Calculated properties

## anatase-phase TiO2(101) slab, bare at the start, after O → 2 Cl replacement at 5.2 O sites per nm², reaction O(surface) + 2 HCl(g) → 2 Cl(surface) + H2O(g), 1.16 nm² surface cell
rev-vdW-DF2//r2SCAN+rVV10 results
remark: not checked against measurements
avg. reaction energy, zero to current coverage: -0.60 eV
average reaction energy from 3.4 per nm² to this coverage: -0.25 eV

## hydroxylated m-HfO2(-111) (2.3 terminal and 2.3 bridging OH nm⁻²) after exchange of 0.8 OH nm⁻² for Br, reaction OH(surface) + 1/2 Br2(g) → Br(surface) + 1/2 O2(g) + 1/2 H2(g), 1.31 nm² surface cell
RPBE//r2SCAN+rVV10 results
remark: not checked against measurements
avg. reaction energy, zero to current coverage: 1.58 eV

## initially unpassivated copper (110) surface with iodine adsorbed to an areal density of 5.6 atoms/nm², reaction I(g) → I(surface), 0.72 nm² surface cell
rev-vdW-DF2//r2SCAN+rVV10 results
remark: r2SCAN+rVV10 missed its lab check
avg. reaction energy, zero to current coverage: -3.04 eV

## initially unpassivated ruthenium (10-10) surface with oxygen adsorbed to an areal density of 6.5 atoms/nm², reaction 1/2 O2(g) → O(surface), 0.92 nm² surface cell
rev-vdW-DF2//r2SCAN+rVV10 results
remark: r2SCAN+rVV10 missed its lab check; r2SCAN+rVV10's magnetism here may be an artefact
avg. reaction energy, zero to current coverage: -2.81 eV
average reaction energy from 4.4 per nm² to this coverage: -2.57 eV

## AlN(10-10) + 8.6 F/nm² (adsorbed on the bare surface), reaction HF(g) → F(surface) + 1/2 H2(g), 0.93 nm² surface cell
RPBE//r2SCAN+rVV10 results
remark: not checked against measurements; a rebuilt layer, which a real surface needn't reach
avg. reaction energy, zero to current coverage: -1.23 eV

## initially unpassivated aluminum (100) surface with hydrogen adsorbed to an areal density of 6.3 atoms/nm², reaction H(g) → H(surface), 1.27 nm² surface cell
rev-vdW-DF2//r2SCAN+rVV10 results
remark: r2SCAN+rVV10 missed its lab check
avg. reaction energy, zero to current coverage: -2.40 eV

## initially clean Si(100)-p(2×2) with buckled dimers after adsorption of 10.2 Br atoms per nm², reaction 1/2 Br2(g) → Br(surface), 1.18 nm² surface cell
HSE06//r2SCAN+rVV10 results
remark: r2SCAN+rVV10 missed its lab check on metals; a rebuilt layer, which a real surface needn't reach
avg. reaction energy, zero to current coverage: -1.68 eV
average reaction energy from 8.5 per nm² to this coverage: -1.21 eV

## 4H-SiC(0001), with one H on each top Si atom, after adsorbing 12.2 O per nm², reaction 1/2 O2(g) → O(surface), 0.98 nm² surface cell
r2SCAN+rVV10 results
remark: this method missed its lab check on metals; a rebuilt layer, which a real surface needn't reach; on the hexagonally stacked one of this polytype's two terraces
avg. reaction energy, zero to current coverage: -4.51 eV
average reaction energy from 6.1 per nm² to this coverage: -5.15 eV

## reconstructed clean β-Si3N4(0001) surface after replacement of 0.7 N atoms per nm² with 3 F each, reaction N(surface) + 3 HF(g) → 3 F(surface) + NH3(g), 1.50 nm² surface cell
rev-vdW-DF2//r2SCAN+rVV10 results
remark: not checked against measurements; a rebuilt layer, which a real surface needn't reach; its edge-sharing tetrahedra may be unusually reactive
avg. reaction energy, zero to current coverage: -7.42 eV

## hydroxylated bixbyite In2O3(111) surface bearing 3.4 bridging OH/nm², after 2.3 OH/nm² were substituted by Cl, reaction OH(surface) + HCl(g) → Cl(surface) + H2O(g), 1.78 nm² surface cell
r2SCAN+rVV10 results
remark: not checked against measurements
avg. reaction energy, zero to current coverage: -0.90 eV
average reaction energy from 1.1 per nm² to this coverage: -0.76 eV

## initially bare Mo(110), after adsorbing 3.6 Cl per nm², reaction 1/2 Cl2(g) → Cl(surface), 0.84 nm² cell
r2SCAN+rVV10 results
remark: this method missed its lab check
avg. reaction energy, zero to current coverage: -3.29 eV
average reaction energy from 1.2 per nm² to this coverage: -3.29 eV

## rearranged form of amorphous Al2O3 with OH, after replacing 5.4 OH per nm² by F, reaction OH(surface) + 1/2 F2(g) → F(surface) + 1/2 O2(g) + 1/2 H2(g), 1.11 nm² cell
RPBE//r2SCAN+rVV10 results
remark: not checked against measurements; a rebuilt layer, which a real surface needn't reach; one patch of a glass that a learned potential made
avg. reaction energy, zero to current coverage: -0.73 eV

## initially bare (-111) surface of monoclinic ZrO2 with sulfur replacing 5.3 oxygen atoms per square nanometer, reaction O(surface) + 1/2 S2(g) → S(surface) + 1/2 O2(g), 1.33 nm² surface cell
r2SCAN+rVV10 results
remark: not checked against measurements
avg. reaction energy, zero to current coverage: 1.76 eV

## initially adsorbate-free β-Ga2O3(010) surface in a rearranged configuration, carrying adsorbed H at 20.4/nm², reaction H(g) → H(surface), 1.37 nm² surface cell
HSE06//r2SCAN+rVV10 results
remark: not checked against measurements; a rebuilt layer, which a real surface needn't reach
avg. reaction energy, zero to current coverage: -2.49 eV

## initially unpassivated tungsten (110) surface with fluorine adsorbed to an areal density of 3.5 atoms/nm², reaction HF(g) → F(surface) + 1/2 H2(g), 0.85 nm² surface cell
rev-vdW-DF2//r2SCAN+rVV10 results
remark: r2SCAN+rVV10 missed its lab check
avg. reaction energy, zero to current coverage: -1.21 eV

## initially bare cubic TaN(100), after replacing 10.4 N per nm² by O, reaction N(surface) + H2O(g) + 1/2 H2(g) → O(surface) + NH3(g), 0.77 nm² surface cell
r2SCAN+rVV10 results
remark: not checked against measurements; a rebuilt layer, which a real surface needn't reach; the starting surface has a lower form
avg. reaction energy, zero to current coverage: -1.24 eV
average reaction energy from 7.8 per nm² to this coverage: -1.46 eV